First-principles data

1. trigonal MgZnO2 (P3m1, No. 156): DFT-PBEsol lattice constant a 3.265 Å, lattice constant c 15.41 Å
2. tetragonal Ge2SiC (P-4m2, No. 115), neutral germanium vacancy (V_Ge), supercell of 32 atoms: AM05 density of states within about 0.4 eV of the Fermi level 0.199 states/eV per atom
3. VC, film, in (001) orientation,, approximately 8 Å thick: rev-vdW-DF2 density of states within about 0.2 eV of the Fermi level 0.601 states/eV per atom
4. monoclinic Fe3CoPdNi (Cm, No. 8), (010) slab, film 5.4 angstroms in thickness: DFT (r2SCAN) (remark: doubtful: it includes the strain energy of another functional's geometry) surface energy 2.24 J/m2